Simulation summary

At the r2SCAN meta-GGA level, Sr2Rh2Ge (C2/c) shows an Im ε_inter at ħω = 0.5 eV of 30, an Im ε_inter at ħω = 0.75 eV of 27, an Im ε_inter at ħω = 1 eV of 25, an Im ε_inter at ħω = 1.25 eV of 22, an Im ε_inter at ħω = 1.5 eV of 21 and an Im ε_inter at ħω = 2 eV of 18. At the r2SCAN meta-GGA level, La5Sn3Cl (P63/mcm) shows an Im ε_inter at ħω = 0.5 eV of 21, an Im ε_inter at ħω = 0.75 eV of 18, an Im ε_inter at ħω = 1 eV of 23, an Im ε_inter at ħω = 1.25 eV of 18, an Im ε_inter at ħω = 1.5 eV of 16 and an Im ε_inter at ħω = 2 eV of 14. According to r2SCAN meta-GGA, TiGeSi (C2/c) has an Im ε_inter at ħω = 3 eV of 22 and an Im ε_inter at ħω = 5 eV of 19. According to r2SCAN meta-GGA, Mg4PtAg3 (P4/mmm) has an Im ε_inter at ħω = 0.5 eV of 68, an Im ε_inter at ħω = 0.75 eV of 31, an Im ε_inter at ħω = 1 eV of 23, an Im ε_inter at ħω = 1.25 eV of 10, an Im ε_inter at ħω = 1.5 eV of 9.2 and an Im ε_inter at ħω = 2 eV of 10. According to r2SCAN meta-GGA, ScNiAs (Pnma) has an Im ε_inter at ħω = 3 eV of 14 and an Im ε_inter at ħω = 5 eV of 8.3. According to r2SCAN meta-GGA, Cu2Au2Sn (P4/mbm) has an Im ε_inter at ħω = 3 eV of 11 and an Im ε_inter at ħω = 5 eV of 5.6. At the r2SCAN meta-GGA level, Sr7Sn3O2 (Cmmm) shows an Im ε_inter at ħω = 3 eV of 8.8 and an Im ε_inter at ħω = 5 eV of 5.0. According to r2SCAN meta-GGA, Zr5As3S (P63/mcm) has an Im ε_inter at ħω = 0.5 eV of 64, an Im ε_inter at ħω = 0.75 eV of 41, an Im ε_inter at ħω = 1 eV of 30, an Im ε_inter at ħω = 1.25 eV of 35, an Im ε_inter at ħω = 1.5 eV of 39 and an Im ε_inter at ħω = 2 eV of 22.